We ran r2SCAN+rVV10 on a short-circuited NiAl(001)/Ga0.67Sc0.33N(0001)/NiAl(001) capacitor with a wurtzite film and Ni-terminated electrodes (8 cation planes thick, ordered alloy with zigzag chains of the rarer cation, CsCl-type NiAl strained to fit the film, abrupt single-domain model, at the interface that the polarization points toward) (remark: not checked against measurements) and found that its interfacial Sc–Ni contact density (Sc in the film, Ni in the electrode) is 11.7 per nm², its shortest contact distance between film Sc and electrode Ni atoms is 2.58 Å, its ⟨d⟩ of Sc(film)–Ni(electrode) contacts is 2.92 Å, its interfacial Sc–Al contact density (Sc in the film, Al in the electrode) is 1.2 per nm², its shortest contact distance between film Sc and electrode Al atoms is 3.19 Å and its ⟨d⟩ of Sc(film)–Al(electrode) contacts is 3.19 Å.